Q: What does r2SCAN give for Y2Pd4ZnAl3 (space group P-4m2)?
A: The electron occupation of the 4d subshell per yttrium atom is 1.9, the centroid of the occupied Y 4d PDOS (EF = 0) is -2.33 eV, the electron occupation of the 4d subshell per palladium atom is 9.4, the centroid of the occupied Pd 4d PDOS (EF = 0) is -3.75 eV, the electron occupation of the 3d subshell per zinc atom is 10 and the centroid of the occupied Zn 3d PDOS (EF = 0) is -7.36 eV.

Task: estimate the r2SCAN result for In₃Rh₄Mg (space group I4/mmm, No. 139).
Answer: electron occupation of the 4d subshell per rhodium atom 8.6, centroid of the occupied Rh 4d PDOS (EF = 0) -2.32 eV, electron occupation of the 5s subshell per indium atom 1.0, centroid of the occupied In 5s PDOS (EF = 0) -6.72 eV, electron occupation of the 5p subshell per indium atom 2.1 and centroid of the occupied In 5p PDOS (EF = 0) -3.84 eV

Task: estimate the r2SCAN result for Er4Ir7Ge6 (space group Im-3m).
Answer: electron occupation of the 4p subshell per germanium atom 2.9 and centroid of the occupied Ge 4p PDOS (EF = 0) -3.84 eV

Q: What does r2SCAN give for PdSiSe (space group Pca2₁, No. 29)?
A: The electron occupation of the 4d subshell per palladium atom is 9.0, the Pd 4d-band center vs. VBM (occupied states) is -3.81 eV, the electron occupation of the 3p subshell per silicon atom is 2.4, the Si 3p-band center vs. VBM (occupied states) is -3.50 eV, the electron occupation of the 4p subshell per selenium atom is 4.4 and the Se 4p-band center vs. VBM (occupied states) is -3.35 eV.

Task: estimate the r²SCAN+rVV10 result for NaInTaCl6 (space group P-31c).
Answer: electron occupation of the 5s subshell per indium atom 1.9, In 5s-band center vs. VBM (occupied states) -3.49 eV, electron occupation of the 5p subshell per indium atom 0.7, electron occupation of the 5d subshell per tantalum atom 3.2, electron occupation of the 3p subshell per chlorine atom 5.4 and Cl 3p-band center vs. VBM (occupied states) -4.72 eV

Task: estimate the r2SCAN result for PdSrGe₃ (space group I4mm, No. 107).
Answer: electron occupation of the 4d subshell per palladium atom 9.3, centroid of the occupied Pd 4d PDOS (EF = 0) -3.84 eV, electron occupation of the 4s subshell per germanium atom 1.5, centroid of the occupied Ge 4s PDOS (EF = 0) -8.36 eV, electron occupation of the 4p subshell per germanium atom 2.8 and centroid of the occupied Ge 4p PDOS (EF = 0) -3.30 eV

Task: estimate the r2SCAN result for Ca2SiS4 (space group Ama2).
Answer: electron occupation of the 3p subshell per silicon atom 2.2, electron occupation of the 3p subshell per sulfur atom 5.0 and S 3p-band center vs. VBM (occupied states) -1.91 eV

Task: estimate the r²SCAN+rVV10 result for Ti₄InTe₈ (space group R-3m, No. 166).
Answer: electron occupation of the 5s subshell per indium atom 1.6, centroid of the occupied In 5s PDOS (EF = 0) -4.39 eV, electron occupation of the 5p subshell per indium atom 1.4, electron occupation of the 3d subshell per titanium atom 2.8, centroid of the occupied Ti 3d PDOS (EF = 0) -2.37 eV and electron occupation of the 5s subshell per tellurium atom 1.8

Task: estimate the r²SCAN+rVV10 result for C₈H₁₂F₆N₄O₆S₂Zn (space group P-1, No. 2).
Answer: electron occupation of the 2p subshell per nitrogen atom 3.3, N 2p-band center vs. VBM (occupied states) -3.91 eV, electron occupation of the 1s subshell per hydrogen atom 0.6, H 1s-band center vs. VBM (occupied states) -4.79 eV, electron occupation of the 3p subshell per sulfur atom 1.4 and S 3p-band center vs. VBM (occupied states) -6.70 eV

Task: estimate the r2SCAN result for L21 InAu₂Lu.
Answer: electron occupation of the 5s subshell per indium atom 1.2, centroid of the occupied In 5s PDOS (EF = 0) -6.14 eV, electron occupation of the 5p subshell per indium atom 2.5 and centroid of the occupied In 5p PDOS (EF = 0) -3.40 eV

Q: What does r²SCAN+U give for Al₄NiZnO₈ (space group R3m, No. 160)?
A: The electron occupation of the 2p subshell per oxygen atom is 5.2 and the O 2p-band center vs. VBM (occupied states) is -3.54 eV.

Task: estimate the r2SCAN result for CsNiC₂N₂Cl (space group I4/mmm, No. 139).
Answer: electron occupation of the 2p subshell per nitrogen atom 3.7, N 2p-band center vs. VBM (occupied states) -4.53 eV, electron occupation of the 3p subshell per chlorine atom 5.7 and Cl 3p-band center vs. VBM (occupied states) -1.92 eV